Computed values

Calculations on single Rh atom on suspended monolayer h-BN with a B monovacancy, 2% biaxial tension applied (at the transition state for passing through) with r2SCAN+rVV10 yield an out-of-plane distance from the centre plane of the sheet of 0.02 Å, a Bader charge of Rh of 0.82 e, a m_Hirshfeld(Rh) of 0.00 μB, a total spin moment M_tot of 0 μB, a shortest Rh-N distance of 1.82 Å and a distortion energy of the sheet of 0.61 eV. Calculations on a single In adatom on suspended graphene with one C vacancy, biaxially stretched by 6% (at the transition state for passing through) with r2SCAN+rVV10 yield an out-of-plane distance from the centre plane of the sheet of 0.00 Å, a Bader charge of In of 1.24 e, a m_Hirshfeld(In) of 0.07 μB, a total spin moment M_tot of 1 μB, a shortest In-C distance of 1.94 Å and a distortion energy of the sheet of 1.06 eV.